Computed values

| formula | symmetry | system | functional | remark | result |
|---|---|---|---|---|---|
| SiH3Cl* on Si-terminated t-MoSi2(112) | - | - | detailed balance with unit sticking on rev-vdW-DF2 | this method missed its lab check on binding energies | log10(k_des/s⁻¹) at 200 °C 11.9; log10(k_des/s⁻¹) at 300 °C 12.3; log10(k_des/s⁻¹) at 400 °C 12.6 |
| H_i in amorphous InGaZnO4 | - | 168-atom cell, configuration 3, Fermi energy at the conduction band edge, ½H2 reference | HSE | a learned potential made the glass; not checked against measurements | E_form (q = +1, most stable site) -1.37 eV; ΔEf(q = -1) at the lowest-energy site, with q = -1 limited to the hydride 0.48 eV |
| H/InP(110) with 10.9 H atoms nm⁻² adsorbed on the originally clean surface | - | A = 1.47 nm² per surface cell | rev-vdW-DF2//r²SCAN+rVV10 | a rebuilt layer, which a real surface needn't reach; r2SCAN+rVV10 missed its lab check on level shifts | shift of the vacuum level from the unmodified surface, relative to the potential deep in the slab 0.21 eV |
| O solute at the Σ5(001) twist GB in bcc Mo | - | interstitial, 1.01 solute atoms/nm² | r²SCAN | - | shortest O–Mo interatomic distance 2.17 Å; q_Bader(O solute) -1.26 e; dilation normal to the GB plane relative to the clean GB 0.04 Å |
| elementary step HCOO* + * → CO2* + H* on Rh(211) | - | - | harmonic transition-state theory on rev-vdW-DF2 | this method missed its lab check on barriers | log10 of the forward rate constant in s⁻¹ at 200 °C 2.5; log10 of the forward rate constant in s⁻¹ at 300 °C 4.3; log10 of the forward rate constant in s⁻¹ at 400 °C 5.6; log10 kb (s⁻¹ per site, unit coverages) at 300 °C 3.8 |
| isolated Cl⁰–Ti⁰ atom pair | - | head-on impact, CM-frame energies, lowest electronic state obtained | scalar-relativistic r²SCAN | not checked against measurements; r2SCAN's free Ti atom has a configuration that isn't the lowest in CCSD(T) | distance of closest approach at 1 eV 1.635 Å; distance of closest approach at 3 eV 1.570 Å; distance of closest approach at 10 eV 1.423 Å; distance of closest approach at 30 eV 1.213 Å; distance of closest approach at 100 eV 0.931 Å; distance of closest approach at 300 eV 0.707 Å |
| 4H-SiC | P63mc | Mo on Si's site, on the quasi-cubic site of Si, net spin 2 μB at charge 0 and 3 μB at charge -1 | HISS | the spin is unsure; such values missed their lab check | vertical photoionization energy for electron emission from charge state -1 0.63 eV; vertical optical emission energy, defect to valence band, charge -1 before capture 3.05 eV |
| a-Al2O3 with F coverage of 7.2 nm⁻² | - | surface Al atom (bonded to 4 O and F, and to N of the adsorbate; 1.7 Å below the adsorbate-free surface's top heavy atom) beside intact adsorbed aniline, 0.90 nm⁻² coverage | r²SCAN ΔSCF on r²SCAN+rVV10 geometries | its lab check passed, but had no case like this; one small patch, and a learned potential made the glass; the surface is metastable, as it has a lower form; its calibration, in a metal, may not carry over; a bond of the surface opens | Al 2p3/2 XPS peak position on a binding-energy scale zeroed at the adsorbate-free surface's vacuum level and calibrated with one measured line 81.52 eV |
| gas-phase ion-pair formation e⁻ + SiH2Me → SiH2⁻ + CH3⁺ + e⁻ | - | - | PBE0-D3(BJ)//ωB97X-D3(BJ) | not checked against measurements | thermochemical reaction threshold ΔE(0 K) 11.68 eV |
| thermal ALD of Ru on Ru(0001) from Ru(tmm)(CO)3, then CH3CH2OH | - | doses: 10 Pa for 2 s then 100 Pa for 10 s, with 5 s purges, tmm: trimethylenemethane | a mean-field microkinetic model on r²SCAN+rVV10//rev-vdW-DF2 (worse than guessing on published processes) | this model missed its lab check; the model has no sink for the precursor's carbon, so any that stays limits growth; no growth of Ru, with solid C favoured; that may be false, as this functional puts deposition too far uphill; not yet steady | net GPC (Ru, 100 °C) 0.00 atoms/nm²; net GPC (Ru, 300 °C) 0.0062 atoms/nm² |
| the gas-phase reaction Al(CH3CH(CH2)CH3)F2 → Al(CH3)F2 + CH3CHCH2 | - | - | r²SCAN+rVV10//PBE0-D3(BJ) | the same calculation in ωB97M-V missed its lab check on main-group barriers | one-step enthalpy of activation, 298 K 127.7 kJ/mol |
| Ru on Hf's site in amorphous Hf41Si11N48 | - | mean over sites | PBEsol on r²SCAN geometries | not checked against measurements; a learned potential made the glass | substitution energy relative to bulk Ru and bulk Hf 3.64 eV |
| gas-phase dissociative ionization e⁻ + ZnEt(SH) → ZnEt⁺ + SH + 2 e⁻ | - | - | B2GP-PLYP-D3(BJ)//ωB97X-D3(BJ) | not checked against measurements | thermochemical reaction threshold ΔE(0 K) 10.53 eV |
| wurtzite-type AlN with beryllium substituted on 25% and titanium on 25% of the cation sites | - | zero pressure, one Al24Be12Ti12N48 SQS | DFT-LDA | the same calculation in r2SCAN+rVV10 missed its lab check; linear only in small strains | k_t² 25.2 % |
| amorphous TiO2 with 4.1 OH per nm² | - | reaction Ru(tmm)(CO)3 → Ru(tmm)(CO)2* + CO (Ru(tmm)(CO)3 = tricarbonyl(trimethylenemethane)ruthenium) at a full inhibitor layer of trimethoxy(propyl)silane (bound by Si(nPr)(OMe)3 + H* → SiC5H13O2* + CH4O; 2.0 per nm²), 1.46 nm² cell, gas at 10 Pa | transition-state theory on HSE06-D3(BJ)//r²SCAN+rVV10 | not checked against measurements; one patch of a glass that a learned potential made; with estimated vibrations | log10(net TOF / s⁻¹) at 150 °C, without competing reactions -16.4; log10(net TOF / s⁻¹) at 250 °C, without competing reactions -13.4; log10(net TOF / s⁻¹) at 350 °C, without competing reactions -11.4 |
| amorphous Ga2O3 (a-Ga2O3) | - | O atom (bonded to 3 Ga; 2.85 Å from the defect) at an O vacancy (charge +2; the missing O was bonded to 3 Ga; nearest metals Ga at 2.0 Å, Ga at 2.1 Å, Ga at 2.7 Å, Ga at 3.0 Å and Ga at 3.0 Å) | LAK on r²SCAN geometries | such values missed their lab check; a learned potential made the glass | ¹⁷O NMR quadrupolar coupling parameter C_Q 3.73 MHz |